DFT results

Calculations on N$_{2}$H$_{4}$ on the clean bixbyite Y$_{2}$O$_{3}$(111) surface (molecularly adsorbed at 0.52 per nm²) with r2SCAN+rVV10 yield an adsorption energy (negative if bound) of -1.52 eV.
With RPBE//r2SCAN+rVV10, we obtain for the reaction Sc* + 3 F* + 3 HI(g) → Sc vacancy + ScI3(g) + 3 HF(g) at a top Sc atom (originally bonded to 6 F) on six-coordinated surface site of ScF$_{3}$(100) (surface area of 1.62 nm² per cell) (remark: r2SCAN+rVV10 missed its lab check on which materials etch; includes a rearrangement of the surface; the vacancy's form may be peculiar to r2SCAN+rVV10) an overall reaction energy per atom removed of 4.97 eV.
With DFT-HSE06, we obtain for a Tc substitutional on Al (TcAl) in wurtzite aluminum nitride (total magnetic moment 0 μB for q = 0 and 1 μB for q = -1, metastable configuration at q = -1) (remark: from an extrapolated curve; such barriers missed their lab check, and real ones can be far lower) a classical capture barrier from the configuration-coordinate curves (electron capture at charge 0) of 0.11 eV.
Calculations on a N substitutional on O (NO) in hafnium silicate (HfSiO$_{4}$) [No. 141] (total magnetic moment 1 μB for q = +2 and 0 μB for q = +1, metastable configuration at q = +2) with HISS (remark: one charge is never the lowest (negative U); the same atoms are lower as another defect; the spin is unsure; this method missed its lab check) yield a transition level above valence band (+2/+1) of 1.57 eV and a transition level below conduction band (+2/+1) of 6.64 eV.
Calculations on a Zn atom (bonded to 5 O; 3.38 Å from the defect) at an O vacancy (charge 0; the missing O was bonded to 2 In and 2 Zn; nearest metals In at 1.5 Å, Zn at 2.0 Å, In at 2.5 Å, Zn at 2.5 Å and Zn at 3.3 Å) in amorphous In-Zn oxide (In:Zn = 1:5) with DFT-r2SCAN (remark: not checked against measurements; a learned potential made the glass; includes a lasting rearrangement of the glass; with the core hole its sign may differ) yield an initial-state Zn 1s binding-energy shift (relative to its element's mean in the defect-free film) of -0.55 eV and an initial-state Zn 1s binding-energy shift (relative to the same atom without the defect) of -0.01 eV.
With PBEsol ΔSCF on r2SCAN+rVV10 geometries, we obtain for a C atom (in C4H10O3P; bonded to 3 H and C) of reacted BuPO3H2 (split into C4H10O3P (on Hf) and H (on O)) on a-HfO$_{2}$ (6.7 OH/nm²) (adsorption density 0.42 nm⁻²) (remark: not checked against measurements; one small patch, and a learned potential made the glass; other products may be lower) a core-level C 1s binding-energy shift (relative to C bonded to 3 H and C in gaseous BuPO3H2) of -1.13 eV.
Calculations on the N–F complex (N$_{O}$–F$_{i}$) in monoclinic zirconium dioxide (charge -1, spin 1/2, on the O site with 3 Zr at a mean 2.09 Å, about C1 symmetry, nucleus: Zr with 6 O at 2.08 to 2.32 Å, 1 N at 2.12 Å and 1 F at 2.28 Å, 2.12 Å from the atom with the most spin) with PBEsol on HSE06 geometries (remark: this charge is never the stable one; the sign means little, as η is near 1) yield a quadrupole coupling eQVzz/h of ⁹¹Zr of 17.9 MHz.
With PBEsol on r2SCAN geometries, we obtain for In migration by the vacancy mechanism in OsAl [Pm-3m] (on Os's site, paired with a vacancy of Os) (remark: not checked against measurements; an upper bound; activation energies built on it missed their lab check) a migration barrier (in all three dimensions) of 3.14 eV and a top of the highest hop in which the guest moves (above the lowest guest-vacancy pair) of 2.16 eV.
With r2SCAN+rVV10, we obtain for initially clean Si(100)-p(2×2) with buckled dimers after adsorption of 10.2 N atoms per nm² (surface area of 1.18 nm² per cell) (remark: a rebuilt layer, which a real surface needn't reach; from a provisional projection) a mean ICOHP of the intact back bonds to Si before the modification (surface Si bonded to 2 N of the added atoms) of -5.53 eV and a mean ICOHP of the intact back bonds to Si after the modification (surface Si bonded to 2 N of the added atoms) of -5.55 eV.
With optB88-vdW//rev-vdW-DF2, we obtain for Ir(hfac)(CO)2 adsorbed on Ir(211) precovered with 7.7 O per nm² (1.82 nm² cell, hfac: hexafluoroacetylacetonate) (remark: the same calculation in rev-vdW-DF2 missed its lab check on clean surfaces) an adsorption energy (negative if bound) of -1.64 eV.
With HSE06 ΔSCF on r2SCAN geometries, we obtain for the In–F complex (In$_{Ge}$–F$_{i}$) in germanium-I (at the measured lattice, charge 0, atom: In with 1 F at 2.14 Å and 3 Ge at 2.52 to 2.53 Å, part of the defect) (remark: such values missed their lab check, which had only other elements; one k-point can split like atoms by about 0.3 eV) a core-level In 3d binding-energy shift (relative to In on Ge's site at charge -1) of 0.65 eV.
Calculations on the etch step *Ni + *Cl → NiCl(g) (the Ni is an adatom, and takes Cl from the terrace) on Ni(111) at a terrace loading of 1.2 Cl/nm² (surface area of 0.83 nm² per cell) with r2SCAN+rVV10 (remark: not checked against measurements; the open-shell product is less sure) yield a reaction energy (to the separated products) of 3.62 eV, a desorption energy of the gaseous product of 3.55 eV and a desorption energy of the gaseous product (from its lowest adsorbed form found) of 3.63 eV.
Calculations on perovskite BaZrO$_{3}$ with 1 Al and 1 Nb both substituting for Zr per 8 formula units (lowest arrangement found, stress-free, space group Pm-3m) with DFT-PBEsol (remark: not checked against measurements; its symmetry isn't settled) yield a lowest zone-center optical phonon (40-atom cell, no LO-TO splitting) of 21 cm-1 and a highest zone-center optical phonon (40-atom cell, no LO-TO splitting) of 818 cm-1.
With DFT-PBEsol, we obtain for (0001) cleavage with Hf replacing Co atoms at the fracture plane in cobalt (Co) [No. 194] (Hf coverage 4.78 atoms nm⁻² or 1 per 4 primitive 1×1 cells, no net cell charge, cleavage through a 1.98 Å interlayer gap) (remark: not checked against measurements) a change in the rigid work of separation per Hf atom (from the pure crystal's) of -0.30 eV, a peak traction (in rigid separation) of 33.5 GPa and a relative change in the peak traction (from the pure crystal's) of -7.7 %.
With DFT-r2SCAN, we obtain for B on Ga's site next to a vacancy of N in wurtzite GaN [P63mc] (charge +3, Cs symmetry, local vibrational mode: the 5th highest of 9, mostly of atoms other than the defect's B, in a phonon gap) (remark: its lab check passed, but had no case like this) a harmonic wavenumber of 480 cm-1 and a harmonic wavenumber (¹⁵N in place of ¹⁴N at an N 1.53 Å from the defect's B) of 472 cm-1.
Calculations on an O atom (in COS; bonded to C, and to Si of the surface; accepting an H bond from O) of reacted COS (turned into C2H3OS (with CH3 from the slab, on Si)) on low-cristobalite SiO$_{2}$ (101) facet carrying trimethylsilyloxy groups at 2.4/nm² and OH at 2.4/nm² (adsorption density 0.61 nm⁻²) with r2SCAN+rVV10 (remark: one of several forms of this termination; other products may be lower) yield a bond length O-C of 1.33 Å, a bond length O-Si (to the surface) of 1.71 Å, a hydrogen-bond length from H to its acceptor (accepted from O) of 2.24 Å and a height above the adsorbate-free surface's top heavy atom of -1.0 Å.